DFT (r2SCAN) run on Al3NPAs(010) slab in Imm2, 3.7 Å thick layer finished: VBM depth below vacuum = 5.12 eV
DFT (PBE) run on MnZn in Pm-3m, (110) surface, 6.2 Å film finished: work function = 4.66 eV
DFT (PBE) run on ScTaGe4(110) slab in F222, 6.7 Å thick layer finished: near-Fermi-level density of states (DOS, window half-width ≈ 0.2 eV) = 0.467 states/eV per atom
DFT (r2SCAN) run on PdNiSi2 in Pmn21 finished: formation enthalpy = -0.44 eV/atom